DFT (PBE) gives double perovskite LiBa₂IO₆ a mass density of 5.91 g cm⁻³, an energy above the convex hull of competing phases of -29 meV/atom and a cohesive energy (E_coh) of 4.35 eV atom⁻¹.
r²SCAN+D4 gives 2H-molybdenum sulfoselenide (No. 186) a mass density of 5.91 g cm⁻³ and an energy above the convex hull of competing phases of 6 meV/atom.
r²SCAN+rVV10 predicts that V2OBr2 (I4/mmm) has a mass density of 4.70 g cm⁻³, an energy above the convex hull of competing phases of 190 meV/atom and a cohesive energy (E_coh) of 4.63 eV atom⁻¹.
r2SCAN meta-GGA gives BaIr₂Ge₅ (No. 99) a mass density of 9.43 g cm⁻³, an energy above the convex hull of competing phases of 53 meV/atom, a cohesive energy (E_coh) of 4.86 eV atom⁻¹ and a density of states at the Fermi level of 0.33 per eV per atom.
r2SCAN meta-GGA predicts that Li2MgBeH6 (P21/m) has a mass density of 1.05 g cm⁻³, an energy above the convex hull of competing phases of 53 meV/atom and a cohesive energy (E_coh) of 2.54 eV atom⁻¹.
DFT (PBE) predicts that Ti₇O₁₂ (No. 174) has a mass density of 5.27 g cm⁻³, an energy above the convex hull of competing phases of 163 meV/atom, a cohesive energy (E_coh) of 6.72 eV atom⁻¹ and a density of states at the Fermi level of 0.24 per eV per atom.
r2SCAN meta-GGA gives Pd2GaSn (P21/m) a mass density of 9.41 g cm⁻³, an energy above the convex hull of competing phases of 57 meV/atom, a cohesive energy (E_coh) of 4.10 eV atom⁻¹ and a density of states at the Fermi level of 0.34 per eV per atom.
r²SCAN+rVV10 gives K₃TaMn₂As₄ (No. 8) a mass density of 4.36 g cm⁻³, an energy above the convex hull of competing phases of 101 meV/atom and a cohesive energy (E_coh) of 3.59 eV atom⁻¹.
r2SCAN meta-GGA predicts that KCr₂O₄ (No. 10) has a mass density of 3.74 g cm⁻³, an energy above the convex hull of competing phases of 57 meV/atom, a cohesive energy (E_coh) of 4.97 eV atom⁻¹ and a density of states at the Fermi level of 0.55 per eV per atom.
r²SCAN+D3 gives NOCl2 (P21) a mass density of 1.91 g cm⁻³.
Experiment gives BaGa2SnSe6 (trigonal, R3) a density of 5.253 g/cm³ (153 K, calculated from X-ray cell). r²SCAN+rVV10 gives BaGa₂SnSe₆ (No. 1) a mass density of 5.21 g cm⁻³, an energy above the convex hull of competing phases of 25 meV/atom and a cohesive energy (E_coh) of 3.80 eV atom⁻¹.
r²SCAN+rVV10 gives CsBiTe₂ (No. 166) a mass density of 6.14 g cm⁻³, an energy above the convex hull of competing phases of -30 meV/atom and a cohesive energy (E_coh) of 2.83 eV atom⁻¹.
DFT (PBE) gives SrAuGe₃ (No. 107) a mass density of 7.45 g cm⁻³, an energy above the convex hull of competing phases of 8 meV/atom, a cohesive energy (E_coh) of 3.58 eV atom⁻¹ and a density of states at the Fermi level of 0.31 per eV per atom.
DFT (PBE) predicts that Ta5RuB4 (Pmm2) has a mass density of 14.16 g cm⁻³, an energy above the convex hull of competing phases of 20 meV/atom, a cohesive energy (E_coh) of 7.94 eV atom⁻¹ and a density of states at the Fermi level of 0.42 per eV per atom.
When ZrSnTe (P4/nmm) is measured, the density is 7.826 g/cm³ (tetragonal, calculated from X-ray cell). r²SCAN+rVV10 gives ZrSnTe (P4/nmm) a mass density of 7.68 g cm⁻³, an energy above the convex hull of competing phases of -51 meV/atom, a cohesive energy (E_coh) of 4.77 eV atom⁻¹ and a density of states at the Fermi level of 0.20 per eV per atom.
r2SCAN meta-GGA predicts that lead hafnium oxide (PbHfO₃) (No. 62) has a mass density of 9.62 g cm⁻³, an energy above the convex hull of competing phases of 112 meV/atom and a cohesive energy (E_coh) of 6.21 eV atom⁻¹.
In the lab, La2O2(SO4) (C2/c) shows a density of 5.56 g/cm³ (directly measured density, not X-ray). r2SCAN meta-GGA predicts that lanthanum oxysulphate (La₂O₂(SO₄)) (No. 121) has a mass density of 5.04 g cm⁻³, an energy above the convex hull of competing phases of 81 meV/atom and a cohesive energy (E_coh) of 5.97 eV atom⁻¹.
When Ca(ClO4)2 (Pbca) is measured, the density is 2.651 g/cm³ (298 K). r²SCAN+rVV10 gives calcium perchlorate (Ca(ClO₄)₂) (No. 70) a mass density of 3.11 g cm⁻³, an energy above the convex hull of competing phases of 108 meV/atom and a cohesive energy (E_coh) of 3.22 eV atom⁻¹.
r²SCAN+U predicts that Ba₂FeOsO₆ (No. 12) has a mass density of 6.91 g cm⁻³.
r²SCAN+U gives CdMnOF2 (Cc) a mass density of 5.55 g cm⁻³.
r²SCAN+rVV10 predicts that EuB2OF6 (P1) has a mass density of 4.63 g cm⁻³, an energy above the convex hull of competing phases of 34 meV/atom and a cohesive energy (E_coh) of 5.68 eV atom⁻¹.
r²SCAN+D4 predicts that (SCl₂)(POCl₃) (No. 2) has a mass density of 2.07 g cm⁻³.
DFT (PBE) predicts that Cs₂KAs (No. 194) has a mass density of 3.42 g cm⁻³, an energy above the convex hull of competing phases of -9 meV/atom and a cohesive energy (E_coh) of 1.61 eV atom⁻¹.
r2SCAN meta-GGA predicts that LaZnIn (P63/mmc) has a mass density of 6.78 g cm⁻³, an energy above the convex hull of competing phases of 39 meV/atom and a density of states at the Fermi level of 0.45 per eV per atom.